We ran r2SCAN+rVV10 on a vacuum-separated Hf0.5Zr0.5O2 (010) slab containing 6 cation planes and constructed from the non-centrosymmetric orthorhombic structure (space group Pca2_1) (polar axis c, Hf and Zr in alternate planes, 2×1 cell, bare, doped with 1 La for Hf and 1 interstitial H per 53 Å² cell, dopants in the middle layers) (remark: not checked against measurements; the doped film is only metastable; includes a lasting rearrangement of the host; the k-mesh can miss a band edge) and found that its ionization potential (IP) at the face with the higher vacuum level is 8.17 eV, its IP (surface with the lower vacuum level) is 7.74 eV, its electron affinity (EA) at the higher-vacuum-level face is 4.37 eV, its electron affinity of the surface with the lower vacuum level is 3.94 eV and its computed band-gap energy (counting any surface states) is 3.8 eV.